DFT results

With LDA, we obtain for ordered Mg0.2Cd0.8S (space group R3m) a directionally averaged hole effective mass (harmonic mean) of 0.356 m₀.
Calculations on a neutral Pd vacancy defect (11-fold site) in YPd5Si (space group P4/mmm) (supercell size: 28 atoms, reference: pure elements) with HSE (remark: doubtful: it includes the strain energy of another functional's geometry) yield an E_f of 2.2 eV.
With DD-r²SCANH, we obtain for neutral interstitial O in YCd2BiO6 (space group R3) (calculated in a cell of 30 atoms) (remark: doubtful) a computed largest eigenvalue gap in the neighborhood of the Fermi level of 2.762 eV.
Calculations on HfTi2C2N (space group I4mm) with r²SCAN yield an electronic DOS in a window of about ±0.2 eV centered on the Fermi energy of 0.242 states/eV per atom.
Calculations on Ge substituting for C (4-fold site) in Zr2Al2Si2C5 (space group R-3m) (1 in 15) with HSE yield an energy of substitution of 4.8 eV.
With BEEF-vdW, we obtain for the (1 0 0) Ta4MoC4 surface (space group I4/m) (13.8 Å thick film) an electronic DOS in a window of about ±0.2 eV centered on the Fermi energy of 0.380 states/eV per atom.
Calculations on a neutral Ta-on-vanadium antisite (5-fold site) in Ta3V7Ge6 (space group P-62m) (supercell size: 32 atoms, reference: pure elements) with MACE-MPA-0 (machine-learned potential) yield an E_f of -0.2 eV.
Calculations on MgIn2Po4 (space group I-42m) with PET-MAD-S 1.6 (machine-learned potential) yield a mean atomic volume of 38 Å³ per atom.
Calculations on a nanosheet of ScSe5 (space group Cmcm) (1 ML) with r²SCAN+D3(BJ) yield an energy of cleavage of 0.3 J m⁻².
Calculations on MoOI4 (space group I4/m) with HSE yield a computed bandgap energy of 0.0 eV.
Calculations on substitutional Pb on the In site in In3Te4 (space group P-43m) (site fraction 1/12) with vdW-DF3-opt2 yield an electronic DOS in a window of about ±0.4 eV centered on the Fermi energy of 0.445 states/eV per atom.
With GGA-PBEsol, we obtain for the (11-20) Y2PdSe surface (space group R-3m) (3.9 Å thick film) an electronic DOS in a window of about ±0.2 eV centered on the Fermi energy of 0.614 states/eV per atom.